Calculated properties

gaseous LaCl2(NEt2), name: dichloro(diethylamido)lanthanum; ωB97M-V//ωB97X-D3(BJ) (remark: not checked against measurements); vertical ionization energy 8.20 eV; adiabatic ionization energy 7.37 eV; vertical electron affinity 0.74 eV; adiabatic electron affinity 0.86 eV; anion vertical detachment energy 0.98 eV
aqueous F⁻ attack breaking the Si-O bond of Si(CF3)(OH)2-OSiH3 (cluster model of a low-k dielectric film or a silane monolayer), extra explicit waters: 3, etchant: 1 M, mechanism: associative; ωB97M-V/SMD//B3LYP-D4 (remark: this method missed its lab check; the change with temperature is unreliable); Gibbs energy barrier at 80 °C (largest rise from the reactants or any minimum reached first) 83.3 kJ/mol; log10 of the Eyring rate per bond in s⁻¹ (80 °C, 1 mol/L of etchant) 0.5
(2×1) Si(100) with Cl on every dimer atom, one each, etch step (*Si)2(*SiCl)SiCl + Cl(g) → (*Si)(*SiCl)SiCl2 + *Si• (Cl• breaking the Si-Si back bond; biaxially strained by -2%), 1.14 nm^2 surface supercell; r²SCAN+rVV10 (remark: its electronic state is in doubt; the radical is already chemically bound; without the halogen atom's spin-orbit coupling); zero-point correction to the adsorption energy before reaction 0.01 eV
non-crystalline silicon oxycarbide containing 9 atom % C but no H (simulation cell Si42C10O64), reaction Si-C + HBr → Si-Br + H-C of one molecule with one Si-C bond, local geometry of one 1.97 Å bond selected for an energetically low transition state: target Si linked to 2 O and 2 C, outgoing C to 4 Si with back bonds at 84°, 104° and 129° to the reacting bond; PBE0-D3(BJ) on r²SCAN+rVV10 geometries (remark: not checked against measurements; the glass is a bond-switching model); energy of the molecule beside the bond before it reacts (relative to the free gas and the empty glass) -0.27 eV
Ru interstitial in a-Y2Si2O7, q = +4, midgap Fermi level, mean over the most stable site in each supercell; DD-PBE0 on r²SCAN geometries (remark: not checked against measurements; a learned potential made the glass); solution energy (against a free Ru atom) -1.27 eV
the reaction CH3CH(CH3)NCHCH3* → CH3CH(CH3)NCCH3* + H* on Al/Cu-terminated η2-CuAl(001) (axes b < c < a); r²SCAN+rVV10//rev-vdW-DF2 (remark: not checked against measurements); reaction energy (each species adsorbed separately) 0.06 eV
non-crystalline In-Zn oxide of metal composition In:Zn = 1:5, Zn atom (neighbours O at 1.91, 1.94, 1.98 and 2.00 Å; nearest metal Zn at 2.87 Å; 5.08 Å from the defect) at an O vacancy with one H 2.0 Å away (charge 0; as H on metal; the missing O was bonded to 4 Zn; the metals nearest to the vacant site are Zn at 1.9 Å, Zn at 1.9 Å, Zn at 2.3 Å, Zn at 2.4 Å and Zn at 3.4 Å); r2SCAN (remark: a learned potential made the glass; it may ionize in a larger cell; this form is never the stable one in HSE06); net s spin on the atom (in its PAW sphere) 0.005 electrons; net p spin on the atom (in its PAW sphere) 0.005 electrons; net d spin on the atom (in its PAW sphere) 0.003 electrons
N on O's site near the interface of amorphous HfO2 on amorphous InGaZn4O7, 2.8 Å into the amorphous HfO2 from interface 2, at a site bonded to 3 Hf + 1 Zn; HSE06 (remark: one site in one model; a metastable level; includes a wider rearrangement of the stack; this method missed its lab check); transition level above valence band of amorphous InGaZn4O7 (+3/+2) 1.53 eV; transition level below conduction band of amorphous InGaZn4O7 (+3/+2) 0.94 eV; transition level above valence band of amorphous HfO2 (+3/+2) 1.47 eV; transition level below conduction band of amorphous HfO2 (+3/+2) 4.08 eV
dizinc stannate (P4_122), palladium replacing zinc, substitutional 4a site bonded to 6 O, mean bond length at the site 2.13 Å, atoms exchanged with the pure elemental phases; rev-vdW-DF2 with HSE06 band edges (remark: not checked against measurements); formation energy with Fermi level in mid gap 2.04 eV; most stable charge with Fermi level in mid gap 2 e
Ir(hfac)(CO)2* → Ir(CF3C(O)CC(CF3)O)(CO)2* + H* on Ir(111) with 11.2 Al atoms nm⁻² preadsorbed, 1.61 nm² cell, hfac: hexafluoroacetylacetonate; harmonic transition-state theory on RPBE//rev-vdW-DF2 (remark: the surface itself rearranges; it may split as it lands; the layer rearranges into a higher form than its reference, and a lower one may exist; the search may have missed a lower arrangement of the layer; only an estimate, as no saddle converged; may be too fast, as any rise to the separated fragments isn't counted; further bonds break past the saddle); log10 of the forward rate constant in s⁻¹ (200 °C) -12.1; log10 of the forward rate constant in s⁻¹ (300 °C) -7.6; log10 of the forward rate constant in s⁻¹ (400 °C) -4.4
rhombohedral barium metatitanate, sodium replacing barium; HSE06 (remark: a charge may not be stable; the host's gap is unsure; not checked against measurements); transition level above valence band (+3/+2) 0.72 eV; transition level below conduction band (+3/+2) 3.44 eV; transition level above valence band (+2/+1) 0.81 eV; transition level below conduction band (+2/+1) 3.35 eV
H-terminated Ge(110) with one H per top-layer Ge atom, etch step Br2(g) → Br (held as an anion, near the surface but with no covalent bond to it) + Br (on the site's own Ge and its neighbour Ge), with the surface's Ge-Ge parted (the first reaction of Br2 near the Ge-Ge back bond of (*Ge)(*GeH)2GeBr), 1.36 nm^2 surface supercell; r²SCAN+rVV10; zero-point correction to the activation barrier (from the adsorbed state) 0.00 eV; zero-point correction to the transition-state energy (relative to the separated reactants) 0.02 eV; zero-point correction to the adsorption energy before reaction 0.01 eV; zero-point correction to the reaction energy (from the separated reactants to the product) 0.02 eV
Mg diffusion along the fcc-Al (001) Σ5 twist grain boundary; PBEsol (remark: the same calculation in r2SCAN missed its lab check); activation energy including any defect formation (along [310]) 0.91 eV; activation energy including any defect formation (along [-130]) 0.96 eV; activation energy in the easiest direction minus the bulk's -0.41 eV; activation energy in the easiest direction minus the bulk's, plus the segregation energy -0.62 eV
gaseous Co(OAc)3⁺, doublet, cation of: tris(acetato)cobalt; ωB97X-D3(BJ); zero-point energy 4.289 eV
ceria (ceric oxide), iron in an interstitial position; r2SCAN; distance from the Fe atom to its nearest neighbour, O (charge +5) 1.83 Å; distance from the Fe atom to its nearest neighbour, O (charge +3) 1.94 Å; distance from the Fe atom to its nearest neighbour, O (charge +1) 2.28 Å
a free-standing (100) film of 8 cation layers cut from tetragonal (P42/nmc) Hf0.5Zr0.5O2, indexed on a 3.6 × 3.6 × 5.2 Å cell, Hf and Zr in alternate planes, with 4 H2O taken up on each face per 37 Å² cell; PBEsol on r²SCAN+rVV10 geometries (remark: the same calculation in r2SCAN+rVV10 missed its lab check; the bare film is only metastable; it may have no barrier to the lower form; only metastable); energy change from the bare film (per H2O taken up, negative if favorable) -1.232 eV